DFT results

Formula  Space group  System  Method  Remark  Result
H2(ads) on CO-precovered Rh(111) with a CO areal density of 9.9 × 10^14 cm⁻²  -  slab cell with a surface area of 1.01 nm²  rev-vdW-DF2  -  net Bader charge of the adsorbate 0.09 e; adsorption-induced work function change -0.10 eV; largest harmonic frequency of the adsorbed species 2974 cm-1
perovskite-phase SrTiO3 with Ba occupying 1 of the Sr sites in 4 formula units  -  (001) film at +3% biaxial strain, space group Pmm2  HSE06 on r2SCAN+rVV10 geometries  not checked against measurements; for one orientation of the dopants; its symmetry isn't settled  calculated electronic band gap 3.8 eV
gas-phase reaction TiPh(NMe2)3 → Ti(NMe2)3 + Ph  -  -  a collision-limit estimate on r2SCAN-D4//PBE0-D3(BJ)  not checked against measurements  log10 of an upper bound on the high-pressure rate constant in s⁻¹ at 200 °C -14.8; log10 of an upper bound on the high-pressure rate constant in s⁻¹ at 300 °C -8.8; log10 of an upper bound on the high-pressure rate constant in s⁻¹ at 400 °C -4.6
monoclinic HfO2  P21/c  La on Hf's site next to a vacancy of O, on the O site with 3 Hf neighbours at a mean 2.08 Å, net spin 1 μB at charge 0 and 0 μB at charge -1  HSE06 + one-dimensional multiphonon theory  other routes probably dominate; such values missed their lab check badly, and real capture can be far faster  electron capture cross-section σ_n at 300 K via direct multiphonon emission, defect charge q = 0 before capture 9.3e-17 cm²; electron capture cross-section σ_n at 150 K via direct multiphonon emission, defect charge q = 0 before capture 1.3e-16 cm²; electron capture cross-section σ_n at 450 K via direct multiphonon emission, defect charge q = 0 before capture 7.6e-17 cm²; direct multiphonon electron capture coefficient at 300 K for the defect in charge state 0 8.7e-10 cm³/s; apparent activation energy for thermally activated electron capture, from σ_n(T) near 300 K, capture at charge 0 -0.01 eV
native copper oxide modeled as Cu2O(100) with 5.6 bridging OH nm⁻²  -  reaction AlMe2(OiPr) → AlMe(OiPr)* + Me* (AlMe2(OiPr) = isopropoxodimethylaluminium), in-plane cell area 1.43 nm²  r2SCAN+rVV10  not checked against measurements  E(adsorbed products) − E(separated reactants), with the surface annealed -1.65 eV
rock-salt AlN co-doped with 25 at.% Ca and 25 at.% Hf (cation basis)  -  cell and ions relaxed to zero stress, single Al24Ca12Hf12N48 SQS cell  r2SCAN+rVV10  -  mean q_B(Al) 2.49 e; mean q_B(Hf) 2.39 e; mean q_B(Ca) 1.41 e; mean q_B(N) -2.19 e
Ge  -  v_{Ge}–Bi_{Ge} complex, spin magnetic moments of 1 and 0 μB in charge states -2 and -3, respectively  HSE06 hybrid DFT  depends on the cell's size; such barriers missed their lab check, and real ones can be far lower  ΔE_b for electron capture, q = -2 (classical, from potential energy curves along the configuration coordinate) 0.08 eV; Marcus electron-capture barrier, q = -2 0.16 eV; Marcus-theory energy barrier to hole capture, initial charge -3 1.56 eV
reaction Ti(CH3NCH2)(N(CH3)2)2(Cp)* → Ti(N(CH3)2)2(Cp)* + CH3NCH2* on N/Ti-terminated TiN(100)  -  -  RPBE//rev-vdW-DF2  -  barrier height from the adsorbed reactant to the transition state 1.27 eV
α-cristobalite SiO2(101) surface with a coverage of 4.9 F/nm²  -  etch step (*O)SiF3 + HF(g) + HF(g) → *OH + HF(g) + SiF4(g) (HF breaking the last Si-O back bond, with a second HF as the proton's relay; once the site has reacted with 2 HF), A_cell = 1.63 nm²  HSE06-D3(BJ)//r2SCAN+rVV10 with a ωB97M-V cluster correction  r2SCAN+rVV10 missed its lab check on barriers; a lower adsorbed state, with the proton already passed, may exist  E_a (from the adsorbed state) 1.43 eV
amorphous In-Ga-Zn-O (In:Ga:Zn = 5:1:3)  -  O atom (bonded to 1 Ga and 3 Zn; to 1 Ga and 2 Zn without the defect; 3.25 Å from the defect) at interstitial H (charge -1; as a hydroxyl; nearest metals Zn at 2.5 Å, Zn at 2.6 Å, Zn at 2.6 Å, In at 2.9 Å and In at 2.9 Å)  LAK on r2SCAN geometries  such values missed their lab check; a learned potential made the glass; metals trap two of the electrons, and in HSE06 such forms are almost never as stable as charge +1; includes a lasting rearrangement of the glass  ¹⁷O quadrupole coupling C_Q (eQV_zz/h) 3.10 MHz
substitutional Tl on the Pd site in amorphous Pd78Cu6Si16  -  mean value over the sites sampled  r2SCAN meta-GGA  not checked against measurements; a learned potential made the glass; only 2 sites gave a value; sites were chosen for an easy hop of the host's atom  vacancy-mediated migration barrier into an adjacent Pd vacancy 0.27 eV
the Σ11 (113)[1-10] symmetric tilt grain boundary in bcc Ta  -  -  r2SCAN meta-GGA  -  nearest-neighbour Ta–Ta spacing (minimum) 2.55 Å